Ta3Mo3Si8 in #38 was studied in rMS-RPBEl (remark: doubtful: it includes the strain energy of another functional's geometry), where its energy of mixing ΔE_mix (reference states: Mo3Si4 and Ta3Si4, both in space group I4/mmm) equals 2.878 meV atom⁻¹.